Crystal, Theory, Remark, Static dielectric constant
amorphous Hf57Si34Sc9 oxide, r2SCAN, a learned potential made the glass, 13.233
Zr0.47Hf0.29Si0.24O1.74N0.17 glass, r2SCAN, a learned potential made the glass, 17.064
"La2O3–Al2O3–ZrO2 glass (44.4 mol% La2O3, 26.5 mol% Al2O3, 29.1 mol% ZrO2)", r2SCAN, a learned potential made the glass, 19.982
"ZnO–In2O3–SiO2–SnO2 glass (39.3 mol% ZnO, 12.4 mol% In2O3, 24.7 mol% SiO2, 23.6 mol% SnO2)", r2SCAN, a learned potential made the glass, 12.578
As45S55 glass (at.%), r2SCAN, a learned potential made the glass, 10.676
Si15Sb9Te76 glass (at.%), r2SCAN+rVV10, a learned potential made the glass, 25.2
amorphous Hf46La34Al20 oxynitride with 12% N, r2SCAN, a learned potential made the glass, 20.398
"ZrO2–SiO2 glass (74 mol% ZrO2, 26 mol% SiO2)", r2SCAN, a learned potential made the glass, 16.616
Hf0.54Lu0.46O1.1N0.45 glass, r2SCAN, a learned potential made the glass, 20.317
"HfO2–TiO2–SiO2 glass (63 mol% HfO2, 27 mol% TiO2, 10 mol% SiO2)", r2SCAN, a learned potential made the glass, 18.365
amorphous Zn55In45 oxide, r2SCAN, a learned potential made the glass, 14.153
"Ta2O5–ZrO2–La2O3–TeO2 glass (8.9 mol% Ta2O5, 16.8 mol% ZrO2, 2.8 mol% La2O3, 71.5 mol% TeO2)", r2SCAN, a learned potential made the glass, 20.377